Computed values

Task: estimate the r2SCAN result for Ca₄Ga₃Si₅ (Fmm2).
Answer: spectral width of the hyperbolic region 0.00 eV, C* 17, lightness L* 62, colour coordinate a* 3, color coordinate b* -17 and minimum plasma energy over polarizations 2.96 eV

Task: estimate the anisotropic Eliashberg theory in PBEsol result for RhPb (P6₃/mmc).
Answer: T_c (aniso. Eliashberg) 0.0 K